[PBE0-D3(BJ)//ωB97X-D3(BJ)] gas-phase dissociative ionization e⁻ + SiMe2Br → SiMeBr⁺ + CH3 + 2 e⁻ (remark: not checked against measurements): thermochemical reaction threshold ΔE(0 K) = 10.83 eV
[ωB97M-V//ωB97X-D3(BJ)] GeH2Cl + Cl⁺ + 2e⁻ channel in the electron ionization of gas-phase GeH2Cl2 (remark: not checked against measurements): thermochemical reaction threshold ΔE(0 K) = 17.05 eV
[r2SCAN-D4//ωB97X-D3(BJ)] H-loss channel forming SiF2I⁻ in DEA to gaseous SiHF2I (remark: not checked against measurements): thermochemical reaction threshold ΔE(0 K) = 1.08 eV
[B2GP-PLYP-D3(BJ)//ωB97X-D3(BJ)] the gas-phase dissociative electron attachment e⁻ + BF3(NHMe2) → BF3⁻ + HNMe2 (remark: not checked against measurements): thermochemical reaction threshold ΔE(0 K) = 1.77 eV
[B2GP-PLYP-D3(BJ)//ωB97X-D3(BJ)] gas-phase dissociative electron attachment e⁻ + BCl2(OEt) → BCl(OEt) + Cl⁻ (remark: not checked against measurements): thermochemical reaction threshold ΔE(0 K) = 1.56 eV
[PBE0-D3(BJ)//ωB97X-D3(BJ)] gas-phase EI fragmentation InO(OH) + e⁻ → [In(OH)]⁺ + O + 2e⁻ (remark: not checked against measurements): thermochemical reaction threshold ΔE(0 K) = 11.21 eV
[B2GP-PLYP-D3(BJ)//ωB97X-D3(BJ)] gas-phase ion-pair formation e⁻ + Rh(EtCp)(C2H4) → Rh(EtCp)⁻ + C2H4⁺ + e⁻ (remark: not checked against measurements): thermochemical reaction threshold ΔE(0 K) = 11.92 eV
[B2GP-PLYP-D3(BJ)//ωB97X-D3(BJ)] gas-phase ion-pair formation e⁻ + ZnEtI → ZnI⁻ + C2H5⁺ + e⁻ (remark: not checked against measurements): thermochemical reaction threshold ΔE(0 K) = 8.57 eV
[ωB97M-V//ωB97X-D3(BJ)] gas-phase ion-pair formation e⁻ + RhMe(CO) → Rh(CO)⁺ + CH3⁻ + e⁻ (remark: not checked against measurements; unsure, as CCSD(T) disagrees): thermochemical reaction threshold ΔE(0 K) = 9.75 eV
[B2GP-PLYP-D3(BJ)//ωB97X-D3(BJ)] gas-phase dissociative electron attachment e⁻ + Ge(dmamp) → Ge⁻ + dmamp, dmamp: 1-dimethylamino-2-methyl-2-propoxo (remark: not checked against measurements): thermochemical reaction threshold ΔE(0 K) = 3.33 eV
[CCSD(T)//ωB97X-D3(BJ)] electron-impact ion-pair formation from gas-phase Pt(OH) giving Pt⁺ + OH⁻ (remark: not checked against measurements): thermochemical reaction threshold ΔE(0 K) = 10.15 eV
[CCSD(T)//ωB97X-D3(BJ)] CH3CHNHCH(CH3)2⁺ + CH3⁻ channel in the electron-impact ion-pair dissociation of gas-phase HNiPr2, parent molecule: diisopropylamine (remark: not checked against measurements): thermochemical reaction threshold ΔE(0 K) = 8.50 eV